Relaxed structures from a DFT study of the reaction MoO2(acac)2* → MoO(acac)2* + O* on Mo(110) precovered with 1.1 acac per nm²

They can include metastable forms and reference structures, such as a clean host or a free molecule. Learned potentials proposed many of the starting structures, and made any amorphous part.

A slab (C10H14Mo100O4), relaxed in rev-vdW-DF2 with the first 50 atoms held:
128
Lattice="13.6343 0 0 -4.5448 12.8545 0 0 0 27.5" pbc="T T F"
Mo 0 0 6
Mo 2.727 0 6
Mo 5.454 0 6
Mo 8.181 0 6
Mo 10.907 0 6
Mo -0.909 2.571 6
Mo 1.818 2.571 6
Mo 4.545 2.571 6
Mo 7.272 2.571 6
Mo 9.998 2.571 6
Mo -1.818 5.142 6
Mo 0.909 5.142 6
Mo 3.636 5.142 6
Mo 6.363 5.142 6
Mo 9.089 5.142 6
Mo -2.727 7.713 6
Mo 0 7.713 6
Mo 2.727 7.713 6
Mo 5.454 7.713 6
Mo 8.181 7.713 6
Mo -3.636 10.284 6
Mo -0.909 10.284 6
Mo 1.818 10.284 6
Mo 4.545 10.284 6
Mo 7.272 10.284 6
Mo 0.909 1.286 8.226
Mo 3.636 1.286 8.226
Mo 6.363 1.286 8.226
Mo 9.089 1.286 8.226
Mo 11.816 1.286 8.226
Mo 0 3.856 8.226
Mo 2.727 3.856 8.226
Mo 5.454 3.856 8.226
Mo 8.181 3.856 8.226
Mo 10.907 3.856 8.226
Mo -0.909 6.427 8.226
Mo 1.818 6.427 8.226
Mo 4.545 6.427 8.226
Mo 7.272 6.427 8.226
Mo 9.999 6.427 8.226
Mo -1.818 8.998 8.226
Mo 0.909 8.998 8.226
Mo 3.636 8.998 8.226
Mo 6.363 8.998 8.226
Mo 9.089 8.998 8.226
Mo -2.727 11.569 8.226
Mo 0 11.569 8.226
Mo 2.727 11.569 8.226
Mo 5.454 11.569 8.226
Mo 8.181 11.569 8.226
Mo 1.813 2.584 10.448
Mo 4.548 2.554 10.432
Mo 9.976 2.571 10.442
Mo 12.704 2.564 10.442
Mo 9.106 5.16 10.435
Mo 0.022 7.735 10.42
Mo 2.731 7.727 10.421
Mo 8.191 7.717 10.419
Mo -0.912 10.292 10.449
Mo -1.813 12.848 10.443
Mo 0.917 12.844 10.447
Mo 8.174 0.008 10.472
Mo 7.252 2.577 10.496
Mo -1.8 5.125 10.489
Mo 0.892 5.143 10.503
Mo 6.356 5.127 10.509
Mo 3.627 5.156 10.483
Mo -2.717 7.71 10.452
Mo 5.469 7.699 10.474
Mo 1.823 10.294 10.457
Mo 4.544 10.28 10.453
Mo 7.267 10.275 10.458
Mo 9.994 10.286 10.451
Mo -4.543 12.852 10.451
Mo 6.355 12.852 10.452
Mo 3.615 1.259 12.546
Mo 0.886 1.223 12.562
Mo 9.147 1.254 12.604
Mo 11.807 1.256 12.554
Mo 2.719 3.753 12.611
Mo 4.478 6.438 12.633
Mo 9.963 6.485 12.564
Mo -1.823 9.029 12.579
Mo 0.923 9.026 12.556
Mo 3.64 8.991 12.571
Mo 6.354 9.019 12.595
Mo 9.072 9 12.581
Mo -2.732 11.546 12.605
Mo 8.18 11.549 12.594
Mo 0.006 11.583 12.586
Mo 2.734 11.589 12.601
Mo 5.45 11.557 12.601
Mo 6.403 1.304 12.667
Mo -0.013 3.711 12.713
Mo 5.337 3.815 12.711
Mo 8.311 3.87 12.656
Mo 10.918 3.915 12.664
Mo 7.308 6.423 12.703
Mo 1.793 6.462 12.711
Mo -0.922 6.558 12.656
O 1.443 4.127 14.225
O 5.244 5.33 14.23
O 6.313 2.776 14.271
O -1.309 4.302 14.28
C 7.512 3.389 14.689
C 1.518 5.459 14.7
C -1.123 5.646 14.666
C 6.489 5.835 14.694
C 7.547 4.833 14.801
C 0.237 6.159 14.769
H 8.444 1.533 15.304
H 10.471 5.933 15.311
H 0.287 7.085 15.349
H 8.406 5.181 15.381
H 5.613 7.6 15.571
C 8.288 2.56 15.682
H 3.419 5.146 15.678
C -2.138 6.109 15.682
C 6.329 6.808 15.839
H 9.272 3.003 15.886
C 2.441 5.598 15.888
H -2.033 7.183 15.888
H 2.596 6.66 16.129
H 7.292 7.285 16.073
H 7.726 2.482 16.632
H 11.619 5.547 16.627
H 5.963 6.29 16.744
H 1.997 5.099 16.768
